HSE06 on r2SCAN geometries run on amorphous InGaZnO4, O atom (bonded to 3 In and 1 Zn; 3.52 Å from the defect) at interstitial H (charge -1; as a hydroxyl; nearest metals Zn at 2.6 Å, Zn at 2.7 Å, In at 2.7 Å, Ga at 3.1 Å and Ga at 3.3 Å) (remark: such values missed their lab check; a learned potential made the glass; metals trap two of the electrons, and in HSE06 such forms are almost never as stable as charge +1; includes a lasting rearrangement of the glass) finished: electric quadrupole coupling constant C_Q of the O-17 nucleus = 2.16 MHz
r2SCAN meta-GGA run on amorphous mixed oxide of indium, gallium and zinc in the atomic proportions 2:1:1, O atom (bonded to 3 In and 1 Zn; 3.82 Å from the defect) at an O vacancy (charge +2; the missing O was bonded to 2 In and 2 Zn; nearest metals Zn at 1.8 Å, Zn at 2.1 Å, In at 2.3 Å, In at 2.7 Å and Ga at 3.3 Å) (remark: such values missed their lab check; a learned potential made the glass; includes a lasting rearrangement of the glass) finished: electric quadrupole coupling constant C_Q of the O-17 nucleus = 3.74 MHz, electric-field-gradient (EFG) asymmetry η = 0.73
r2SCAN meta-GGA run on amorphous mixed oxide of indium, gallium and zinc in the atomic proportions 1:4:1, O atom (bonded to 4 Ga; 3.21 Å from the defect) at an O vacancy holding one H (charge -1; as H on metal; the missing O was bonded to 3 Ga; nearest metals Ga at 1.8 Å, Ga at 2.0 Å, Ga at 2.3 Å, In at 2.8 Å and Ga at 2.9 Å) (remark: such values missed their lab check; a learned potential made the glass; metals trap two of the electrons, and in HSE06 such forms are almost never as stable as charge +1; includes a lasting rearrangement of the glass) finished: electric quadrupole coupling constant C_Q of the O-17 nucleus = -2.49 MHz, electric-field-gradient (EFG) asymmetry η = 0.55